Compound & System & Theory & Remark & Result \\
\hline
dried non-crystalline SiO2 featuring exposed, strained Si sites and free OH groups at an areal density of 1.4 nm⁻² & reaction O-[C3H9Si]* + HfCl4 → O-HfCl3* + [C3H9Si]Cl at a full inhibitor layer of (dimethylamino)trimethylsilane (bound by SiMe3(NMe2) → SiC3H9* + C2H6N*; 0.7 per nm²), 1.45 nm² slab cell, gas phase at 10 Pa & transition-state theory on rev-vdW-DF2//r2SCAN+rVV10 & not checked against measurements; one patch of a glass that a learned potential made; the slab has a lower form; with estimated vibrations & log10(k/s⁻¹) from the adsorbed state at 250 °C -7.7 \\
TiN (100), bare & reaction Mo(CO)6 → Mo(CO)5* + CO* at a full inhibitor layer of (dimethylamino)dimethyl(octyl)silane (bound by SiMe2(nOct)(NMe2) → SiC12H28N* + ½ H2; 1.1 per nm²), 1.78 nm² slab cell, gas phase at 10 Pa & transition-state theory on r2SCAN+rVV10 & not checked against measurements; from a constrained structure, not a true saddle; with estimated vibrations & Arrhenius activation energy referenced to the adsorbed state at 250 °C 0.33 eV; log10 of the pre-exponential factor for the reaction from the adsorbed state in s⁻¹ at 250 °C 13.1; log10(k/s⁻¹) from the adsorbed state at 250 °C 9.9; log10 of the site-normalised forward rate (s⁻¹) at 250 °C, reverse step neglected 4.2 \\